Simulation summary

bare TiN(100), reaction C5H13O2Si* → C3H7* + C2H6O2Si* at a full inhibitor layer of trimethoxy(propyl)silane (bound by Si(nPr)(OMe)3 → SiC5H13O2* + CH3O*; 1.7 per nm²), 1.78 nm² cell / transition-state theory on rev-vdW-DF2//r2SCAN+rVV10 (remark: r2SCAN+rVV10 missed its lab check on layers' densities and losses; an unconfirmed saddle; the product can fall back, so it assumes a further step that takes 1 s; the products may lie far above their lowest places; the saddle may be that of another motion; with estimated vibrations) / log10 of the net rate per site in s⁻¹, ignoring competing reactions (150 °C) -18.1 / log10 of the net rate per site in s⁻¹, ignoring competing reactions (250 °C) -14.7 / log10 of the net rate per site in s⁻¹, ignoring competing reactions (350 °C) -12.3 / log10 of the net rate per site in s⁻¹, ignoring competing reactions (450 °C) -10.6